The reaction Si-H* + SiH2(NEt2)2 → Si-NEt2* + SiH3(NEt2) (ligand's swap with surface hydrogen) on H-saturated Si(100)-2×1 (two H per dimer, one on each Si) (periodic cell with a 1.18 nm² cross section) was studied in r2SCAN+rVV10 (remark: crowded by its periodic images), where its zero-point correction to the activation barrier (from the adsorbed state) equals 0.00 eV and its zero-point correction to the transition-state energy (relative to the separated reactants) equals 0.00 eV.
Within r2SCAN+rVV10, the etch step (*O)SiF(CH3)2 + H2O(g) → *OH + SiF(CH3)2(OH)(g) (H2O breaking the last Si-O back bond) on hydroxylated α-cristobalite SiO$_{2}$(101) (4.9 OH/nm², single silanols) (periodic slab with a lateral area of 1.63 nm²) is found to have a zero-point correction to the activation barrier (from the adsorbed state) of -0.03 eV, a zero-point correction to the transition-state energy (relative to the separated reactants) of 0.06 eV, a zero-point correction to the adsorption energy before reaction of 0.09 eV and a zero-point correction to the reaction energy (from the separated reactants to the separated products) of 0.03 eV.